Computed values

With PBE, we obtain for Na2Mn2CS (space group No. 99) (remark: doubtful: it includes the strain energy of another functional's geometry) an E_form of -0.17 eV per atom.

With MACE-MPA-0 (machine-learned potential), we obtain for GaVCGe (space group No. 156) an E_form of 0.22 eV per atom.

Calculations on lead bismuth niobium oxide (Pb2BiNbO6) (space group No. 123) with PBE yield an E_form of -1.43 eV per atom.

Calculations on CrVO4-type InVO4 with PBE+U yield an E_form of -2.22 eV per atom.

Calculations on TiSnS2Se2 (space group No. 6) with PBE+D3(BJ) yield an E_form of -0.78 eV per atom.

Calculations on manganese ruthenium niobium oxide (Mn2RuNbO6) (space group No. 146) with PW91 (remark: not the ground state; doubtful: it includes the strain energy of another functional's geometry) yield an E_form of -1.65 eV per atom.

Calculations on indium gallium aluminum phosphide (In2Ga2AlP5) (space group No. 160) with PBE (remark: doubtful: it includes the strain energy of another functional's geometry) yield an E_form of -0.39 eV per atom.

With r2SCAN, we obtain for Al4SbAs3 (space group P-43m) an E_form of -0.51 eV per atom.

With BLYP, we obtain for ordered PbSe0.75S0.25 (space group No. 221) (remark: doubtful: it includes the strain energy of another functional's geometry) an E_form of -0.59 eV per atom.

Calculations on lutetium lead vanadium oxide (LuPb2VO6) (space group No. 123) with PBEsol yield an E_form of -2.04 eV per atom.

Calculations on titanium tungsten tantalum silicide (TiW2TaSi4) (space group No. 25) with PBE yield an E_form of -0.22 eV per atom.

Calculations on AgCu4NiSn2 (space group R3m) with WC yield an E_form of 0.06 eV per atom.

Calculations on InBN2 (space group No. 164) with rev-vdW-DF2 yield an E_form of 0.24 eV per atom.

Calculations on BiVAs2Cl2 (space group No. 6) with PBE (remark: doubtful: it includes the strain energy of another functional's geometry) yield an E_form of -0.39 eV per atom.

Calculations on PdAu6BiIn2 intermetallic (space group No. 156) with r2SCAN (remark: doubtful: it includes the strain energy of another functional's geometry) yield an E_form of -0.07 eV per atom.

Calculations on Ga2PSb (space group Pmm2) with PBEsol yield an E_form of -0.20 eV per atom.

With BLYP, we obtain for titanium hafnium niobium nitride (TiHfNbN3) (space group No. 156) (remark: doubtful: it includes the strain energy of another functional's geometry) an E_form of -1.60 eV per atom.

Calculations on BaCa2P2 (space group Cmc21) with PBE yield an E_form of -1.09 eV per atom.

With r2SCAN+rVV10, we obtain for ordered MoS0.75Te1.25 (space group No. 8) an E_form of -0.52 eV per atom.

With r2SCAN+D3(BJ), we obtain for Ga3InP4 (space group Cm) (remark: doubtful: it includes the strain energy of another functional's geometry) an E_form of -0.44 eV per atom.

With PBE, we obtain for rhombohedral BiAlO3 (remark: doubtful: it includes the strain energy of another functional's geometry) an E_form of -2.04 eV per atom.

Calculations on beryllium magnesium mercury telluride (BeMg3Hg3Te7) (space group No. 160) with PBEsol+D3(BJ) yield an E_form of -0.31 eV per atom.

With TPSS, we obtain for strontium hafnium oxide (SrHfO2) (space group No. 160) (remark: doubtful: it includes the strain energy of another functional's geometry) an E_form of -2.45 eV per atom.

With PBEsol, we obtain for vacancy-ordered double perovskite Cs2SnCl6 (space group Fm-3m) (remark: doubtful: it includes the strain energy of another functional's geometry) an E_form of -1.62 eV per atom.